Computed values

At the r²SCAN level, Cs2TcF6 in P-3m1 (remark: doubtful: the average over energy may be far from the value at the Fermi level itself, and can even change the other way) shows a density of states within about 0.2 eV of the Fermi energy of 1.828 states/eV per atom.